First-principles data

Task: estimate the r²SCAN result for an O atom (bonded to 1 In, 2 Ga and 1 Zn; 3.71 Å from the defect) at an O vacancy holding two H (charge 0; as two H on metals; the missing O was bonded to 3 Zn; nearest metals Zn at 1.6 Å, Zn at 2.1 Å, Zn at 2.3 Å, Zn at 3.1 Å and In at 3.7 Å) in InGaZnO4 (amorphous, quench rate = 270 K/ps) (remark: not checked against measurements; a learned potential made the glass; with the core hole its sign may differ).
Answer: initial-state chemical shift of the O 1s binding energy from its mean in the defect-free film 0.17 eV and initial-state ΔBE(O 1s) vs. the same atom without the defect 0.04 eV

Q: What does r²SCAN give for an O atom (bonded to 3 Ga; 3.45 Å from the defect) at interstitial H (charge +1; as a hydroxyl; nearest metals Ga at 2.4 Å, Ga at 2.5 Å, Ga at 2.6 Å, Ga at 2.6 Å and Ga at 2.7 Å) in a-Ga2O3 (remark: not checked against measurements; a learned potential made the glass; without the cell's charged background, about 0.2 eV higher per unit of positive charge; with the core hole its sign may differ)?
A: The initial-state chemical shift of the O 1s binding energy from its mean in the defect-free film is 0.29 eV and the initial-state ΔBE(O 1s) vs. the same atom without the defect is 0.09 eV.

Q: What does r²SCAN give for an O atom (bonded to 1 In and 2 Ga; 3.04 Å from the defect) at an O vacancy (charge +2; the missing O was bonded to 1 In and 2 Ga; nearest metals Ga at 2.6 Å, In at 2.7 Å, Ga at 3.1 Å, Ga at 3.3 Å and Zn at 3.4 Å) in non-crystalline In–Ga–Zn oxide with [In]:[Ga]:[Zn] = 1:4:1 (remark: not checked against measurements; a learned potential made the glass; includes a lasting rearrangement of the glass; without the cell's charged background, about 0.2 eV higher per unit of positive charge; with the core hole its sign may differ)?
A: The initial-state chemical shift of the O 1s binding energy from its mean in the defect-free film is -0.01 eV and the initial-state ΔBE(O 1s) vs. the same atom without the defect is -0.26 eV.

Task: estimate the r²SCAN result for an O atom (bonded to 3 In; 3.03 Å from the defect) at interstitial H (charge -1; as H on metal; nearest metals Zn at 1.6 Å, In at 2.1 Å, In at 2.9 Å, In at 3.0 Å and In at 3.1 Å) in non-crystalline In–Ga–Zn oxide with [In]:[Ga]:[Zn] = 4:2:3 (remark: not checked against measurements; a learned potential made the glass; usually not the lowest form at this charge; without the cell's charged background, about 0.2 eV higher per unit of positive charge; with the core hole its sign may differ).
Answer: initial-state chemical shift of the O 1s binding energy from its mean in the defect-free film -0.59 eV and initial-state ΔBE(O 1s) vs. the same atom without the defect -0.14 eV

Q: What does r²SCAN give for an O atom (neighbours Zn at 1.86 Å (which has 3 O), Ga at 1.89 Å (4 O), Zn at 1.95 Å (3 O), Zn at 2.17 Å (3 O); 2.7 Å from the defect) at an O vacancy (charge 0; the missing O was bonded to 1 Ga and 2 Zn; nearest metals Zn at 1.6 Å, Ga at 1.6 Å, Zn at 2.2 Å, Zn at 2.6 Å and Ga at 3.3 Å) in amorphous In-Ga-Zn oxide (In:Ga:Zn = 1:3:6) (remark: not checked against measurements; a learned potential made the glass; with the core hole its sign may differ)?
A: The initial-state chemical shift of the O 1s binding energy from its mean in the defect-free film is 0.64 eV and the initial-state ΔBE(O 1s) vs. the same atom without the defect is 0.39 eV.

Task: estimate the r²SCAN result for an O atom (bonded to 1 In, 1 Ga and 1 Zn; 3.14 Å from the defect) at interstitial H (charge -1; as a hydroxyl; nearest metals Zn at 2.3 Å, In at 2.5 Å, In at 2.8 Å, Zn at 2.8 Å and Ga at 3.1 Å) in non-crystalline In–Ga–Zn oxide with [In]:[Ga]:[Zn] = 1:1:2 (remark: not checked against measurements; a learned potential made the glass; it may ionize in a larger cell; metals trap two of the electrons, and in HSE06 such forms are almost never as stable as charge +1; includes a lasting rearrangement of the glass; without the cell's charged background, about 0.2 eV higher per unit of positive charge; with the core hole its sign may differ).
Answer: initial-state chemical shift of the O 1s binding energy from its mean in the defect-free film -0.14 eV and initial-state ΔBE(O 1s) vs. the same atom without the defect 0.03 eV

Task: estimate the r²SCAN result for an O atom (neighbours In at 2.08 Å (which has 6 O), In at 2.22 Å (6 O), Zn at 2.25 Å (5 O), In at 2.27 Å (6 O)) in amorphous In-Zn-O with In:Zn = 5:1 (defect-free, quenched sample 2) (remark: not checked against measurements; a learned potential made the glass).
Answer: initial-state chemical shift of the O 1s binding energy from its mean in the defect-free film -0.29 eV

Task: estimate the r²SCAN result for an O atom (bonded to 3 In; 3.62 Å from the defect) at interstitial H (charge -1; as H on metal; nearest metals In at 1.8 Å, Ga at 1.8 Å, Zn at 2.8 Å, Ga at 3.0 Å and In at 3.1 Å) in non-crystalline In–Ga–Zn oxide with [In]:[Ga]:[Zn] = 2:3:1 (remark: not checked against measurements; a learned potential made the glass; usually not the lowest form at this charge; without the cell's charged background, about 0.2 eV higher per unit of positive charge; with the core hole its sign may differ).
Answer: initial-state chemical shift of the O 1s binding energy from its mean in the defect-free film -0.40 eV and initial-state ΔBE(O 1s) vs. the same atom without the defect -0.01 eV